Computed values

Within r2SCAN, NiIr3 (space group I4/mmm) is found to have a formation enthalpy of 0.01 eV per atom.
Within r2SCAN+U, orthorhombic yttrium orthochromite is found to have a max. atomic moment of 2.38 μB, a magnetization of 0.00 T and an energy of the lowest non-ferromagnetic order relative to the ferromagnetic state of -25 meV per magnetic atom. When it is measured, the ordered moment is 3 μB (orthorhombic perovskite, for Cr, neutron diffraction).
the FeCo2BeSi2(151) surface (space group Cmmm) was studied in r2SCAN, where its vacuum work function equals 4.87 eV.
HfW2O2Se4 (space group P-3m1) was studied in the study of doping limits (r2SCAN+rVV10, against HSE06's band edges), where its CBM energy minus n-type Fermi-level pinning energy equals -0.26 eV.
V3Mn5Si16 (space group I4/mmm) was studied in r2SCAN, where its V/N equals 11.8 Å³/atom.
Dy2NH2 (space group P-3m1) was studied in r2SCAN+rVV10 (remark: 4f moments left out), where its net magnetization equals 0.00 μB per atom.
the Cs2MgO2(110) surface (space group Ibam) was studied in r2SCAN, where its semi-local DFT ionization potential (IP) equals 1.60 eV and its χ (semilocal DFT) equals -0.96 eV.
Within r2SCAN+rVV10, Ta3S (space group P4/nmm) is found to have a bulk modulus of 108 GPa.
Te16O33 (space group P1) was studied in HSE06, where its computed band gap with SOC equals 4.06 eV.
Rh3In3Sn (space group P21/m) was studied in r2SCAN, where its net magnetization equals 0.00 μB per atom.
ZrAl4C4 (space group P-3m1) was studied in the study of doping limits (r2SCAN, against HSE06's band edges), where its E_pin(p-type) − E_VBM equals 0.18 eV and its CBM energy minus n-type Fermi-level pinning energy equals -1.47 eV.
Within r2SCAN, Nb4Al4Si7C14 (space group P3m1) is found to have a bulk modulus of 228 GPa.
Within r2SCAN, BaPbSe2 (space group Fd-3m) is found to have a crystallographic density D_x of 6.31 g cm⁻³, an energy relative to competing phases of 23 meV atom⁻¹ and an atomisation energy per atom of 3.99 eV per atom.
IrSiS (space group P21/c) was studied in r2SCAN, without spin-orbit coupling, over all directions, where its electron effective mass m* equals 0.98 m₀.
Within r2SCAN, VFe3B4 (space group P21/m) (remark: the magnetic order is undecided) is found to have a net magnetization of 0.81 μB per atom.
SrLa4NiS4 (space group Cmcm) was studied in r2SCAN, where its V/N equals 25.6 Å³/atom.
Within r2SCAN, Li6Mg3Hf2Zr4N12 (space group C2/m) is found to have a net magnetization of 0.00 μB per atom.
Na6HgTe3 (space group I4/mmm) was studied in G0W0 with spin-orbit coupling, where its computed band gap E_g equals 2.28 eV.
BiNb5O15 (space group P-1) was studied in r2SCAN, where its formation enthalpy equals -2.53 eV per atom.
Within r2SCAN, Zr3SnN2 (space group P63/mmc) is found to have a formation enthalpy of -1.46 eV per atom.
TeO3 (tellurium(VI) oxide) (space group Pnma) was studied in HSE06, where its formation enthalpy equals -0.77 eV per atom. In the lab, TeO3 (R-3c) shows a formation enthalpy of -352 kJ/mol.
Within r2SCAN, Zr6C2N (space group C2/m) is found to have a net magnetization of 0.00 μB per atom.
Ge2Ir4O3 (space group R-3m) was studied in r2SCAN, where its formation enthalpy equals -0.52 eV per atom.
the CoAlGeO5(10-2) surface (space group P-1) (no spin) was studied in r2SCAN, where its E_surf equals 1.65 J m-2.
CsRbHf4Zr4N10 (space group P2/m) was studied in r2SCAN, where its V/N equals 13.7 Å³/atom.
Rb4SnGeSi2 (space group I-4) was studied in r2SCAN+rVV10, where its net magnetization equals 0.00 μB per atom.
Within r2SCAN, Ni6Ru2Al7Si2 (space group P-3m1) is found to have a crystallographic density D_x of 6.25 g cm⁻³, an energy relative to competing phases of 91 meV atom⁻¹, an atomisation energy per atom of 5.00 eV per atom and a D(E_F) of 0.54 per eV per atom.
Within r2SCAN, YHfN2 (space group R-3m) is found to have a shear modulus of elasticity of 158 GPa and a tensile modulus of 382 GPa.
Cs10Mg7Zn3As10 (space group P-4m2) was studied in G₀W₀@r2SCAN, where its computed E_g^G₀W₀ equals 1.53 eV.
the Y9Hf10N20(012) surface (space group P-1) was studied in r2SCAN, where its E_surf equals 1.33 J m-2.
Within r2SCAN, the (101) surface of Hf2Pt2Cu2InAl (space group P-4m2) is found to have an E_surf of 1.67 J m-2.
CaY2Be2P4ON10 (space group Pc) was studied in r2SCAN, where its crystallographic density D_x equals 3.98 g cm⁻³, its energy relative to competing phases equals 39 meV atom⁻¹ and its atomisation energy per atom equals 5.53 eV per atom.